According to DFT-HSE06, tetragonal KN3 (I4/mcm) has a theoretical lowest direct band-gap energy E_dir of 5.566 eV.